First-principles data

AlVO4 (P6_3mc, hexagonal)
functional: HSE06
calculated minimum direct band gap: 4.95 eV
calculated E_gap with SO coupling: 4.94 eV

Pb(SH)2 (Pm, monoclinic)
functional: r²SCAN
calculated minimum direct band gap: 1.85 eV
calculated E_gap with SO coupling: 1.15 eV

FrSb(AsO4)2 (P-3, trigonal)
functional: HSE06
calculated minimum direct band gap: 4.55 eV
calculated E_gap with SO coupling: 4.25 eV
calculated Eg^dir (with SOC): 4.46 eV

NaWCl6 (C2/c, monoclinic)
functional: HSE06
calculated minimum direct band gap: 1.40 eV